DFT results

WNiB [Pnma], (101) surface, no spin | GGA-PBEsol | surface energy 3.6 J/m²
bismuth fluoride BiF3 [Pnma], (011) slab | r²SCAN | surface energy 0.4 J/m²
F5 Rb1 Si1 [C2], (110) slab | r²SCAN+rVV10 | surface energy 0.2 J/m²
aluminum niobium oxide AlNbO3 [P-6m2], (11-20) slab | r²SCAN | surface energy 2.0 J/m²
Br2 Ge2 I2 Pt1 Te2 [P-3m1], (0001) slab | r²SCAN+rVV10 | surface energy 0.1 J/m²
C1 N3 Ta4 [P6_3/mmc], (20-21) slab | GGA-PBEsol | surface energy 3.0 J/m²
ordered CdSn0.5Ge0.5N2 [Pmn2_1], (210) slab | r²SCAN+rVV10 | surface energy 1.6 J/m²
indium aluminum nitride In5Al7N7 [P3m1], (0001) slab | r²SCAN | surface energy 0.2 J/m²